DFT results

With r2SCAN+SOC, we obtain for La1 Mg2 Pd2 (I4/mmm) an average DOS within approximately ±0.2 eV of the Fermi level of 0.449 states/eV per atom.